With r2SCAN meta-GGA, we obtain for tetragonal Sn$_2$AlAgBa (I$\bar{4}$m2, No. 119) a D(E$_F$) of 0.22 per eV per atom.